Computed values

Crystal, Space group, System, Theory, Remark, Result, measured
CuGe₂PtSr(100) slab, "I4̄m2, No. 119", 10.7 Å film, hybrid DFT (HSE06), doubtful, density of electronic states g(E) within roughly 0.2 eV on either side of the Fermi level 0.383 states/eV per atom, -
CdO₄Se, "Pmn2₁, No. 31", -, LAK, doubtful: it includes the strain energy of another functional's geometry, E_f -1.1 eV per atom, CdO4Se (phase not stated): formation enthalpy -151.3 kcal/mol (298 K)
ordered Mg₀.₂Cd₀.₂Zn₀.₆Te, "R3m, No. 160", -, DFT (r2SCAN), -, mean atomic volume 31 A^3/atom, -
PtY₂Zn₃, "Pmm2, No. 25", "Cd on the Zn site (next to 2 Pt and 1 Zn), 1 in 24", DFT (r2SCAN), -, unit cell dimension a 3.597 Å; b lattice parameter 4.406 Å; lattice parameter c 7.617 Å; average distance from the impurity site to the 3 nearest atoms 2.673 Å; atomic volume change ΔΩ/Ω_0 0.668 %, -
BaMg4Ge3, P4/mmm, -, optB88-vdW, -, density of electronic states g(E) within roughly 0.4 eV on either side of the Fermi level 0.173 states/eV per atom, -
RuTaTiW, "P4mm, No. 99", "neutral vacant W site, 32-atom cell", DFT (PBEsol), -, density of electronic states g(E) within roughly 0.4 eV on either side of the Fermi level 0.675 states/eV per atom, -
Pt₃Sb₂, "Ibam, No. 72", -, OFR2, -, density of electronic states g(E) within roughly 0.2 eV on either side of the Fermi level 0.314 states/eV per atom, -
AgInSe₃Sn, "Cmcm, No. 63", -, hybrid DFT (HSE06), -, calculated largest spacing between adjacent energy levels near the Fermi level 1.416 eV; calculated HOMO-LUMO energy gap ΔE_HL 1.416 eV, -
LuAlH4F2, I4/mmm, -, DFT (PBEsol), -, mean atomic volume 14 A^3/atom, -
Mg2STe, P3m1, -, DFT (PBEsol), -, stiffness matrix element C44 11.99 GPa; polycrystalline Poisson's ratio ν (Hill average) 0.358; polycrystalline longitudinal elastic wave velocity v_l 4.443 km s⁻¹; transverse wave speed c_T in a polycrystalline solid 2.092 km s⁻¹; Debye temperature from elastic wave velocities 232.2 K, -
STeW, "Pm, No. 6", "atomically thin sheet, 2 layers", r2SCAN+D3(BJ), -, calculated bandgap energy 1.2 eV, -
ordered FrLiZn₀.₅Hg₀.₅Se₂, "C222, No. 21", -, DFT (PBEsol), -, polycrystalline longitudinal elastic wave velocity v_l 2.788 km s⁻¹; transverse wave speed c_T in a polycrystalline solid 1.635 km s⁻¹; Debye temperature from elastic wave velocities 180.1 K, -
BaBrI, "P6̄2m, No. 189", -, r2SCAN-L, -, hole effective mass (harmonic mean over directions) 0.981 mₑ, -
Co2HfSi2, I4/mmm, "Mn substituting for Co, 1 in 10", hybrid DFT (HSE06), -, substitution energy E_sub 1.9 eV, -
MgAu6, P4/mmm, -, r2SCAN+SOC, -, density of electronic states g(E) within roughly 0.4 eV on either side of the Fermi level 0.277 states/eV per atom, -
CaO₉Sn₄, "C2, No. 5", -, PBEsol+D3(BJ), -, calculated bandgap energy 1.9 eV, -
C₂Mg, "P4₂/mnm, No. 136", -, DFT (PBEsol), -, mean atomic volume 13 A^3/atom, -
Ba3Ca3As2P4, P-62m, -, DFT (PBEsol), -, Hill shear modulus 24.59 GPa; polycrystalline Young's modulus (Hill) 62.69 GPa; stiffness matrix element C11 72.52 GPa; stiffness matrix element C12 30.67 GPa; stiffness matrix element C13 32.09 GPa, -
BaCrF₈Sr₂(110) slab, "P1̄, No. 2", 7.1 Å film, HISS, -, largest atomic spin magnetic moment 3.310 μ_B, -
Ca₂N, "R3̄m, No. 166", "O on the N site, 1 in 16", SCAN+rVV10, doubtful: it includes the strain energy of another functional's geometry, substitution energy E_sub -3.8 eV, -
AgAl₃Cu, "I4mm, No. 107", -, mBEEF, -, density of electronic states g(E) within roughly 0.2 eV on either side of the Fermi level 0.323 states/eV per atom, -
Sr2Pd2In3, C2/m, -, DFT (PBEsol), -, mean atomic volume 24 A^3/atom, -
Cd3Zn3S2Se4, P3m1, "neutral Se-on-S antisite (next to 4 Cd), 48-atom cell, from the pure elements", DFT (r2SCAN), -, E_f 0.2 eV, -
PdPt₃V₂, "Cmmm, No. 65", -, DFT (PBEsol), -, unit cell dimension a 3.847 Å; b lattice parameter 11.44 Å; lattice parameter c 3.848 Å; density ρ 15.56 g/cc; mean NN distance 2.658 Å; minimum interatomic distance 2.617 Å, -